Simulation summary

1. Ce2YNi2Si2 (space group R-3m): DFT-r2SCAN average Bader volume of Ce 20.7 Å^3, average Bader volume of Y 15.2 Å^3, average Bader volume of Ni 17.0 Å^3, average Bader volume of Si 19.9 Å^3
2. Y2NiIn8 (space group P4/mmm): DFT-r2SCAN Y 4d partial density of states at the Fermi level per eV per Y atom 0.49, Ni 3d partial density of states at the Fermi level per eV per Ni atom 0.46, In 5s partial density of states at the Fermi level per eV per In atom 0.091, In 5p partial density of states at the Fermi level per eV per In atom 0.24
3. GeTaTe4 (space group Cmc2_1): r2SCAN+rVV10 Ta quadrupolar coupling constant CQ (absolute value) 664 MHz, highest NQR transition frequency for Ta 142 MHz
4. SrRuZnP (space group P4/nmm): DFT-r2SCAN principal EFG component Vzz at the Sr site -6.89 ×10²¹ V/m², EFG asymmetry parameter η at the Sr site 0.00, Sr quadrupolar coupling constant CQ (absolute value) 50.8 MHz, highest NQR transition frequency for Sr 8.47 MHz, principal EFG component Vzz at the Ru site 6.48 ×10²¹ V/m², EFG asymmetry parameter η at the Ru site 0.00
5. CaGa2O4 (space group Pna2_1): DFT-r2SCAN B/G 2.13, longitudinal elastic wave velocity (vl) 5.68 km/s, shear sound velocity 3.05 km/s, Debye velocity 3.41 km/s, characteristic Debye temperature Θ 431 K, minimal lattice thermal conductivity (k_min) 1.2 W/m·K
6. RbK3U2Te6 (space group C2/m): r2SCAN+rVV10 closest U–Te contact distance 3.08 angstrom, closest K–Te contact distance 3.36 angstrom, closest Rb–Te contact distance 3.46 angstrom
7. MnTiTeO6 (space group P-31c): r2SCAN+U B/G 2.24, longitudinal elastic wave velocity (vl) 6.33 km/s, shear sound velocity 3.35 km/s, Debye velocity 3.74 km/s, characteristic Debye temperature Θ 491 K, minimal lattice thermal conductivity (k_min) 1.4 W/m·K
8. CdGaBrCl4 (space group C2/m): r2SCAN+SOC spin-orbit-induced spin splitting in the valence band 0.00 meV, linear spin-splitting coefficient for holes 0.00 eV Å, conduction-band spin splitting 0.00 meV, spin-splitting coefficient α for conduction electrons 0.00 eV Å
9. BaSn5 (space group P6/mmm): DFT-r2SCAN total DOS at the Fermi energy calculated with SOC 0.48 per eV per atom
10. Rb3BAs2 (space group C2/c): r2SCAN+rVV10 occupied As 4p band center relative to the valence band maximum -1.44 eV
11. Ca2SiO4 (space group P2_1/c): r2SCAN shifted to the HSE06 gap lowest photon energy with direct absorption coefficient α_dir ≥ 1 μm⁻¹ 7.12 eV, calculated absorption onset relative to the band gap 0.61 eV, lowest photon energy with direct absorption coefficient α_dir ≥ 10 μm⁻¹ 7.69 eV, α_dir(589 nm) 0.00 per μm, theoretical maximum power conversion efficiency of a 0.5 μm thick solar cell from direct absorption 0.0 %
12. C20H36BrCuN4 (space group I-4m2): r2SCAN+rVV10 formation energy from the elements -0.09 eV atom⁻¹
13. NaSrAmWO6 (space group Cm): DFT-r2SCAN closest W–O contact distance 1.88 angstrom, closest Na–O contact distance 2.26 angstrom, closest Am–O contact distance 2.34 angstrom, closest Sr–O contact distance 2.43 angstrom
14. Ba2ZnGa (space group P2_1/m): DFT-r2SCAN intraband plasma frequency 2.47 eV, root-mean-square Fermi velocity 3.35 ×10⁵ m/s, product of electrical resistivity ρ and carrier mean free path λ 28.9 ×10⁻¹⁶ Ω m², ħω_p,min 1.64 eV, largest principal plasma frequency 3.46 eV, resistivity × MFP along the best axis 15.7 ×10⁻¹⁶ Ω m²
15. Sc6Ir5Cu (space group Immm): DFT-r2SCAN ρλ along the worst axis 26.5 ×10⁻¹⁶ Ω m²
16. Rb2K2IrO4 (space group C2/m): DFT-r2SCAN closest Ir–O contact distance 1.92 angstrom, closest K–O contact distance 2.75 angstrom, closest Rb–O contact distance 2.77 angstrom